| Compound | Space group | Case | Theory | Remark | Result |
|---|---|---|---|---|---|
| cubic NTi3Zn3 | Fd-3m | hafnium at the titanium position, 1 of 12 replaced | DFT (PBEsol) | - | mean density of states in a window of roughly ±0.4 eV centred on E_F 0.713 states/eV per atom |
| Ba2TiRuO6 | P4/mmm | - | DFT (PBEsol) | - | mean density of states in a window of roughly ±0.4 eV centred on E_F 0.358 states/eV per atom |
| tetragonal Au2InLu2 | P4/mbm | cadmium at the gold position, 1 of 12 replaced | r2SCAN+rVV10 | - | mean density of states in a window of roughly ±0.4 eV centred on E_F 0.492 states/eV per atom |
| monoclinic Cu2La3Ni7 | C2/m | silver at the nickel position (6-fold site), 1 of 21 replaced | r2SCAN+rVV10 | - | mean density of states in a window of roughly ±0.4 eV centred on E_F 0.638 states/eV per atom |
| Ca4Ag3Ge | R-3m | Si substituting for Ge, 1 in 4 | hybrid DFT (HSE06) | - | mean density of states in a window of roughly ±0.4 eV centred on E_F 0.370 states/eV per atom |
| tetragonal Ga5Sr2Zn3 | P-4m2 | neutral missing zinc atom (5-fold site), simulation box of 30 atoms | DFT (r2SCAN) | - | mean density of states in a window of roughly ±0.4 eV centred on E_F 0.356 states/eV per atom |
| SrRh2SiGe | I4mm | neutral Rh vacancy, 25-atom cell | DFT (PBEsol) | - | mean density of states in a window of roughly ±0.4 eV centred on E_F 0.377 states/eV per atom |
| L12 FePd3 | Pm-3m | Pt substituting for Fe, 1 in 8 | OFR2 | - | mean density of states in a window of roughly ±0.4 eV centred on E_F 0.945 states/eV per atom; spin polarization near E_F -40.78 %; total spin magnetic moment of the cell 30.73 Bohr magnetons; maximum local spin moment 3.354 Bohr magnetons |
| tetragonal Cu2PdTi2 | P4/nmm | - | DFT (PBEsol) | - | mean density of states in a window of roughly ±0.4 eV centred on E_F 0.585 states/eV per atom |
| 1T-tantalum disulphide | - | - | optB88-vdW | doubtful: the cell's symmetry or starting geometry may have kept it from a lower structure | mean density of states in a window of roughly ±0.4 eV centred on E_F 0.482 states/eV per atom |
| monoclinic La2PdRh | Pm | - | TM | - | mean density of states in a window of roughly ±0.4 eV centred on E_F 0.624 states/eV per atom; formation energy referenced to the Cmcm phases of LaRh and LaPd -10.60 meV atom⁻¹ |
| Rh2Pt4In7Sn | Pm | - | vdW-DF2 | - | mean density of states in a window of roughly ±0.4 eV centred on E_F 0.493 states/eV per atom |
| tetragonal B2Co9Si4 | I-42m | neutral missing cobalt atom (4-fold site), simulation box of 30 atoms | DFT (r2SCAN) | - | mean density of states in a window of roughly ±0.4 eV centred on E_F 0.518 states/eV per atom; spin polarization near E_F -24.51 %; total spin magnetic moment of the cell 11.93 Bohr magnetons; maximum local spin moment 1.060 Bohr magnetons |
| monoclinic Au9Ti | C2/m | palladium at the gold position (site 2 of 5), 1 of 27 replaced | GAM | - | mean density of states in a window of roughly ±0.4 eV centred on E_F 0.485 states/eV per atom |
| orthorhombic scandium monogermanide (ScGe) | Cmcm | arsenic at the germanium position, As doping level: 7.14% | hybrid DFT (HSE06) | - | mean density of states in a window of roughly ±0.4 eV centred on E_F 0.376 states/eV per atom |
| tetragonal Mo7V | P4/mmm | chromium at the vanadium position, 1 of 4 replaced | hybrid DFT (HSE06) | - | mean density of states in a window of roughly ±0.4 eV centred on E_F 0.420 states/eV per atom |